Calculations on the (11-20) face of ZnTe (zinc telluride) (space group P6422, No. 181) (5.0 Å thick layer) with DFT-HSE06 yield a theoretical lowest direct band-gap energy E_dir of 2.006 eV. Measurements on bulk ZnTe (sphalerite, F-43m) find a band gap of 2.25 eV (at Γ).
With DFT-r2SCAN, we obtain for intermetallic Au5CuSn6 (space group P-31m, No. 162) a mean density of states in a window of roughly ±0.4 eV centred on EF of 0.341 states/eV per atom.
Calculations on the neutral N interstitial in intermetallic Au2Ag7InSn2 (space group P3m1, No. 156) (48-atom cell, μi = μi(pure element)) with DFT-HSE06 (remark: doubtful: it includes the strain energy of another functional's geometry) yield an energy of formation of 2.37 eV.
With DFT-HSE06, we obtain for a film with its surfaces parallel to the (110) planes of intermetallic Sc2NiGa (thickness: approx. 9 Å, indexing: ordered cell, substitution: Pd for outermost Ni) a mean density of states in a window of roughly ±0.2 eV centred on EF of 0.540 states/eV per atom.
With DFT-HSE06, we obtain for MgZn2S2Te (100) (space group Imm2, No. 44) (4.0 Å thick layer) an ionisation energy of 5.87 eV.
Calculations on the neutral B interstitial in intermetallic Ba3Mg4Au4 (space group Immm, No. 71) (33-atom supercell) with MS1 yield a mean density of states in a window of roughly ±0.4 eV centred on EF of 0.545 states/eV per atom.
With DFT-HSE06, we obtain for Ba2Pd4ZnAs3 (barium palladium zinc arsenide) (space group P-4m2, No. 115) a mean density of states in a window of roughly ±0.4 eV centred on EF of 0.383 states/eV per atom.
Calculations on a neutral Zn-site vacancy in intermetallic IrZnGa4 (space group I4/mcm, No. 140) (24-atom cell, μi = μi(pure element)) with r2SCAN+SOC yield an energy of formation of 0.86 eV.
Calculations on In3Ga2PSb4 (010) (space group Imm2, No. 44) (8.8 Å thick layer) with DFT-r2SCAN yield a γ_surf of 0.50 J m-2.
With DFT-r2SCAN, we obtain for SrMoNiP2 (strontium molybdenum nickel phosphide) (space group I-4m2, No. 119) a mean density of states in a window of roughly ±0.2 eV centred on EF of 0.412 states/eV per atom, a Voigt–Reuss–Hill shear modulus of 42.30 GPa, a VRH-averaged elastic modulus E of 109.2 GPa, an elastic constant C11 of 188.4 GPa, an elastic constant C12 of 68.12 GPa and an elastic constant C13 of 50.88 GPa.
Calculations on HgZn3STe3 (010) (space group Amm2, No. 38) (17.0 Å thick layer) with SevenNet-0 (machine-learned potential) yield a γ_surf of 0.20 J m-2.
With vdW-DF-cx, we obtain for a Ge dopant on an Al site in intermetallic TiCuAl4 (space group I4/mmm, No. 139) (25% Ge substitution) a mean density of states in a window of roughly ±0.4 eV centred on EF of 0.508 states/eV per atom.